{"formula": "tetragonal Cd2BeSiO4", "sg": "I-42m, No. 121", "xc": "GGA-PBEsol", "net magnetization [μ_B/atom]": 0.0}
{"formula": "monoclinic Zr2W2C3", "sg": "C2/m, No. 12", "xc": "PBE0", "net magnetization [μ_B/atom]": 0.0}
{"formula": "MoSi2O6", "sg": "C2/c", "xc": "r2SCAN+U", "net magnetization [μ_B/atom]": 0.2}
{"formula": "triclinic MnGaO3", "sg": "P-1, No. 2", "xc": "HSE", "net magnetization [μ_B/atom]": 0.0}
{"formula": "cubic CeNi3", "sg": "Pm-3m, No. 221", "xc": "r2SCAN+rVV10", "net magnetization [μ_B/atom]": 0.0}
{"formula": "monoclinic ScIrMo2O8", "sg": "C2/m, No. 12", "xc": "r2SCAN+U", "net magnetization [μ_B/atom]": 0.0}
{"formula": "tetragonal Cu3Ga3Si5P8S4", "sg": "I-4, No. 82", "xc": "HSE", "net magnetization [μ_B/atom]": 0.0}
{"formula": "hexagonal PaAl2", "sg": "P6/mmm, No. 191", "xc": "r²SCAN", "net magnetization [μ_B/atom]": 0.0}
{"formula": "V2AlB6", "sg": "R3m", "xc": "r²SCAN", "net magnetization [μ_B/atom]": 0.0}
{"formula": "CuTcO4", "sg": "R-3", "xc": "r2SCAN+U+rVV10", "net magnetization [μ_B/atom]": 0.0}
{"formula": "cubic Co2NbSn", "sg": "Fm-3m, No. 225", "xc": "r²SCAN", "net magnetization [μ_B/atom]": 0.7, "expt.": "saturation moment per atom = 0.172 μB"}
{"formula": "rhombohedral SrAcS2", "sg": "R-3m, No. 166", "xc": "r²SCAN", "net magnetization [μ_B/atom]": 0.0}
{"formula": "orthorhombic Pb4TeBr6", "sg": "Imm2, No. 44", "xc": "r2SCAN+rVV10", "net magnetization [μ_B/atom]": 0.0}
{"formula": "monoclinic Mg6Cr5VO24", "sg": "P2_1/m, No. 11", "xc": "r2SCAN+U", "remark": "the magnetic order is undecided", "net magnetization [μ_B/atom]": 0.0}
{"formula": "orthorhombic silicon ditelluride (SiTe2)", "sg": "Fdd2, No. 43", "xc": "r2SCAN+rVV10", "net magnetization [μ_B/atom]": 0.0}
{"formula": "tetragonal NaSrB2S4", "sg": "I4/mcm, No. 140", "xc": "r²SCAN", "net magnetization [μ_B/atom]": 0.1}
{"formula": "TaMoC", "sg": "P4/nmm", "xc": "r²SCAN", "net magnetization [μ_B/atom]": 0.0}
{"formula": "tetragonal Ni5Rh2Ga", "sg": "P4/mmm, No. 123", "xc": "r²SCAN", "net magnetization [μ_B/atom]": 0.6}
{"formula": "hexagonal ErBeAl", "sg": "P6_3mc, No. 186", "xc": "r²SCAN", "remark": "4f moments left out", "net magnetization [μ_B/atom]": 0.0}
{"formula": "tetragonal Cu15RhB16S32", "sg": "P-4, No. 81", "xc": "r2SCANh", "net magnetization [μ_B/atom]": 0.0}
{"formula": "NH4CdCl3-type strontium hafnium selenide", "xc": "r²SCAN", "net magnetization [μ_B/atom]": 0.0}
{"formula": "orthorhombic LiCd2AlS4", "sg": "Pmn2_1, No. 31", "xc": "r2SCAN+rVV10", "net magnetization [μ_B/atom]": 0.0}
{"formula": "TmAuS2", "sg": "R-3m", "xc": "r²SCAN", "remark": "4f moments left out", "net magnetization [μ_B/atom]": 0.0}
{"formula": "tetragonal Ti2Ta3Nb2S2", "sg": "I4/mmm, No. 139", "xc": "r²SCAN", "net magnetization [μ_B/atom]": 0.0}